Calculated properties

According to r²SCAN+U, CuNiGaF6 (space group P-31c) has a 3d-projected electron count per Cu site in the occupied bands of 9.9, a mean energy of the filled copper 3d states measured from the valence band edge of -0.36 eV, a 3d-projected electron count per Ni site in the occupied bands of 8.2, a mean energy of the filled nickel 3d states measured from the valence band edge of -5.57 eV, a 4s-projected electron count per Ga site in the occupied bands of 0.4 and a mean energy of the filled gallium 4s states measured from the valence band edge of -10.34 eV.
At the r²SCAN level, VMoRhIr (space group Pmmm) shows an optical dielectric constant (real part, 633 nm) of 4.4 and an Im(ε) at 633 nm of 44.
According to r²SCAN+rVV10, Ba₂SbAs₂ (space group #127) has a barium electric field gradient (V_zz) of 5.34 ×10²¹ V/m², an EFG asymmetry (Ba) of 0.58, a Ba quadrupolar coupling constant C_Q (absolute value) of 30.5 MHz, a highest Ba NQR frequency of 16.1 MHz, an antimony electric field gradient (V_zz) of -47.4 ×10²¹ V/m² and an EFG asymmetry (Sb) of 0.00.
At the r²SCAN level, Sr₆In₂P (space group #14) shows a density of electronic states at ε_F of 0.30 per eV per atom.
According to r²SCAN+U, Cu3In2(PO4)4 (space group P21/c) has an indium electric field gradient (V_zz) of -5.25 ×10²¹ V/m², an EFG asymmetry (In) of 0.59, an In quadrupolar coupling constant C_Q (absolute value) of 98.1 MHz and a highest In NQR frequency of 15.9 MHz.
At the HSE level, Fr₃MnF₆ (space group #139) shows a calculated direct band gap of 3.52 eV and a calculated band gap in the presence of spin-orbit coupling of 3.42 eV.
At the r²SCAN level, D019 WCo₃ (space group #194) shows an absorption cross section per unit volume of a small sphere in water from 400 to 700 nm of 6.5 μm²/μm³ and an absorption cross section per unit volume of a small sphere in water from 700 to 1350 nm of 2.3 μm²/μm³.
At the r²SCAN level, TaRhGe (space group #216) shows a hull distance of 0.0 meV/atom, a cohesive energy of 6.38 eV/atom, a mass density of 11.33 g/cm³ and a spin-orbit-corrected formation energy per atom of -0.614 eV/atom.
According to r²SCAN, Mg₂Fe₃P (space group #166) has a magnesium electric field gradient (V_zz) of -1.22 ×10²¹ V/m², an EFG asymmetry (Mg) of 0.00, a Mg quadrupolar coupling constant C_Q (absolute value) of 5.88 MHz, a highest Mg NQR frequency of 1.76 MHz, an iron electric field gradient (V_zz) of -5.78 ×10²¹ V/m² and an EFG asymmetry (Fe) of 0.80.
At the r²SCAN level, YPtP (space group #187) shows an unscreened Drude plasma energy of 4.23 eV, a minimum unscreened plasma energy over polarizations of 4.15 eV, a solar absorptance at zero transmittance of 54 %, a daylight transmittance of a 10 nm film of 39 % and a ⟨ε_2^inter⟩ (800–2500 nm) of 13.
At the r²SCAN level, Ni2W(CN)8 (space group I4/mcm) shows an average volume per atom of 19.6 Å3/atom.
At the r²SCAN level, Ni₅Zn₄ (space group #139) shows an imaginary part of the interband dielectric function at 3 eV of 10 and an imaginary part of the interband dielectric function at 5 eV of 7.6.
At the r²SCAN shifted to the HSE06 gap level, KNaC₂ (space group #62) shows a long-wavelength index of refraction of 1.67, a clamped-ion dielectric permittivity ε(∞) of 2.79, a n at 589 nm of 1.70, a Δn(λ → ∞) of 0.217, a birefringence at 589 nm of 0.239 and an Abbe no. of 31.
According to r²SCAN+U, Na₄Co₃PaO₈ (space group #12) has a 2p-projected electron count per O site in the occupied bands of 5.0 and a mean energy of the filled oxygen 2p states measured from the valence band edge of -2.72 eV.
According to r²SCAN, FePd₁₂Al₃ (space group #123) has an average volume per atom of 14.5 Å3/atom.
According to r²SCAN+U, Bi₄Mn₆O₁₉ (space group #197) has a minimum Mn–O interatomic distance of 1.87 Å and a minimum Bi–O interatomic distance of 2.44 Å.